Compound & Case & Functional & Si-N Wiberg bond order (bond to the leaving group) & Intrinsic atomic orbital charge on the central Si [e] & Intrinsic atomic orbital charge on the leaving N [e] \\
\hline
second transition state in the aqueous cleavage of the Si-N bond of Si(OSiH3)(NH2)2-NHSiH3 (a cluster model of silicon oxynitride) by F⁻ with NH4⁺ & 3 further explicit waters, etchant at 1 mol/L, its parts already together, associative path; at this point: H transfer & ωB97M-V/SMD//B3LYP-D4 & 0.57 & 1.78 & -1.05 \\